Calculated properties

According to BEEF-vdW, C14 HfMn2 in P6_3/mmc, no. 194 has a spin moment of Hf of 0.06 μB and a spin moment of Mn of 1.62 μB.
At the vdW-DF2 level, cubic Laves phase HfZn2 shows a spin moment of Hf of 0.33 μB.
According to vdW-DF3-opt2, B2 HfCo in Pm-3m has a spin moment of Hf of 0.00 μB and a spin moment of Co of 0.00 μB.
At the r²SCAN+D4 level, C15 HfCo2 shows a spin moment of Hf of 0.27 μB and a spin moment of Co of 1.33 μB.